DFT results

At the PBEsol (partly with r2SCAN force constants) + T-matrix and Boltzmann transport level, the lithium interstitial (Liᵢ) in corundum-type gallium oxide (charge +1, no free-carrier scattering, averaged over directions) (remark: the same calculation in r2SCAN missed its lab check on dopants that give free carriers; the defect's scattering is probably a little low) shows a lattice thermal conductivity at 300 K for a defect concentration of 1 × 10¹⁷ cm⁻³ of 15.3 W m⁻¹ K⁻¹, a phonon heat conductivity for 1 × 10¹⁸ defects per cubic centimetre at 300 K of 15.2 W m⁻¹ K⁻¹, a 300 K lattice thermal conductivity at a defect density of 1E19 cm-3 of 15.1 W m⁻¹ K⁻¹, a phonon thermal conductivity at 300 K and a defect density of 1 × 10²⁰ cm⁻³ of 14.3 W m⁻¹ K⁻¹ and a phonon heat conductivity for 1 × 10²¹ defects per cubic centimeter at 300 K of 10.4 W m⁻¹ K⁻¹.
According to HSE06 at r2SCAN's lattice, a carbon-for-oxygen substitution (CO) in α-quartz silica (charge -2, C1 symmetry, local vibrational mode: the only one, in a phonon gap) (remark: its lab check passed, but had no case like this) has a harmonic wavenumber ν̃ of 1024 1/cm.
According to rev-vdW-DF2, SiBr₃N(CH₃)₂ surface species on a NbSi₂(10-12) slab with silicon termination (remark: this method missed its lab check on binding energies) has an adsorption free energy in the harmonic approximation at 200 °C and 10 Pa of 0.66 eV, an adsorption free energy in the harmonic approximation at 300 °C and 10 Pa of 0.94 eV and an adsorption free energy in the harmonic approximation at 400 °C and 10 Pa of 1.23 eV.
According to rev-vdW-DF2, MoCl₅* → MoCl₄* + Cl* on Mo(110) already carrying 23.2 × 10¹⁴ B adatoms/cm² (1.12 nm² cell) (remark: this method missed its lab check on clean surfaces' barriers; the clean surface's value is doubtful; the saddle is mainly another motion than the bond's breaking; it binds differently on the clean surface; further bonds break past the saddle) has an ETS(covered) − ETS(clean), both relative to the gas phase of 5.25 eV.